Calculated properties

At the r²SCAN + SOC level, electrons in SrSiTeO6 (space group P312) shows a (PF/τ)_max (300 K) of 3.1 ×10¹⁰ W/(m K² s), a (PF/τ)_max (600 K) of 8.5 ×10¹⁰ W/(m K² s) and a (PF/τ)_max (900 K) of 15 ×10¹⁰ W/(m K² s).
According to r²SCAN + SOC, holes in SrBAsO5 (space group P3121) has a (PF/τ)_max (300 K) of 20 ×10¹⁰ W/(m K² s), a (PF/τ)_max (600 K) of 28 ×10¹⁰ W/(m K² s) and a (PF/τ)_max (900 K) of 32 ×10¹⁰ W/(m K² s).
At the HSE06 + SOC level, valence-band holes in BiPdSbO$_{6}$ (space group P$\bar{3}$1c) shows a maximum power factor per unit relaxation time (PF/τ) for Seebeck magnitudes ≥ 100 μV/K at 300 K of 16 ×10¹⁰ W/(m K² s).
At the r²SCAN + SOC level, valence-band holes in zinc cyanamide (ZnCN$_{2}$) (space group I$\bar{4}$2d) shows a (PF/τ)_max (300 K) of 21 ×10¹⁰ W/(m K² s), a (PF/τ)_max (600 K) of 43 ×10¹⁰ W/(m K² s) and a (PF/τ)_max (900 K) of 56 ×10¹⁰ W/(m K² s).
According to HSE06 + SOC, valence-band holes in SnGe$_{2}$F$_{6}$ (space group C2/c) has a (PF/τ)_max (300 K) of 13 ×10¹⁰ W/(m K² s), a (PF/τ)_max (600 K) of 22 ×10¹⁰ W/(m K² s) and a (PF/τ)_max (900 K) of 26 ×10¹⁰ W/(m K² s).
According to r²SCAN + SOC, n-type conduction in Na$_{4}$B$_{2}$O$_{5}$ (space group C2/c) has a (PF/τ)_max (300 K) of 3.0 ×10¹⁰ W/(m K² s), a (PF/τ)_max (600 K) of 8.5 ×10¹⁰ W/(m K² s) and a (PF/τ)_max (900 K) of 15 ×10¹⁰ W/(m K² s).
According to r²SCAN + SOC, holes in LaO(NO3) (space group Pcca) has a (PF/τ)_max (300 K) of 9.1 ×10¹⁰ W/(m K² s), a (PF/τ)_max (600 K) of 15 ×10¹⁰ W/(m K² s) and a (PF/τ)_max (900 K) of 17 ×10¹⁰ W/(m K² s).
According to r²SCAN + SOC, holes in CaMgIn4S8 (space group R3m) (remark: The undoped crystal's own electrons and holes change the coefficient by 10 μV/K or more up to 10¹⁸ per cm³ at 900 K, and the second set's often at heavier doping and lower temperature too. Those values hang on the gap, and on giving electrons and holes the same relaxation time. r2SCAN usually makes a gap too narrow. HSE06 gives these bands a gap of 1.52 eV) has a (PF/τ)_max (300 K) of 17 ×10¹⁰ W/(m K² s), a (PF/τ)_max (600 K) of 28 ×10¹⁰ W/(m K² s) and a (PF/τ)_max (900 K) of 34 ×10¹⁰ W/(m K² s).